crystal & system & method & remark & Ga(NH$_2$) restoring force (t = 10.3 fs) [eV/Å] & Ga(NH$_2$) restoring force (t = 20.8 fs) [eV/Å] & Ga(NH$_2$) restoring force (t = 32.8 fs) [eV/Å] & Ga(NH$_2$) restoring force (t = 47.8 fs) [eV/Å] & Ga(NH$_2$) restoring force (t = 68.8 fs) [eV/Å] & Ga(NH$_2$) restoring force (t = 97.3 fs) [eV/Å] \\
\hline
NH$_2$/H-terminated GaN(10$\bar{1}$0) surface, with one NH$_2$ atop every topmost Ga and one H atop every topmost N & recoil ejection of Ga(NH2) from the surface, Ga(NH$_2$) launched as a whole with 12.65 eV along the outward normal, its Ga having 3 bonds to surface N and lying 2.47 Å below the outermost atom, 0.99 nm² surface cell, T = 0 K, single trajectory & r2SCAN molecular dynamics & may be off, as the trajectory didn't conserve energy well & 4.72 & 5.64 & 5.13 & 3.69 & 2.98 & 1.58 \\